First-principles data

Within HSE06 + one-dimensional multiphonon theory, a defect pair of P replacing C and Mg replacing Si in 4H-SiC (on the quasi-cubic site of C and the quasi-cubic site of Si, net spin 1 μB at charge 0 and 0 μB at charge -1) (remark: from an extrapolated curve; such values missed their lab check badly, and real capture can be far faster) is found to have a direct nonradiative multiphonon hole capture cross section at T = 300 K, initial charge state -1 of 1.3e-14 cm², a direct nonradiative multiphonon hole capture cross section at T = 150 K, initial charge state -1 of 2.1e-14 cm², a direct nonradiative multiphonon hole capture cross section at T = 450 K, initial charge state -1 of 1.2e-14 cm², a direct multiphonon rate coefficient for hole capture at T = 300 K into the defect with initial charge q = -1 of 1.2e-07 cm³/s and an activation energy of the hole capture cross section near 300 K for charge state -1 of -0.01 eV.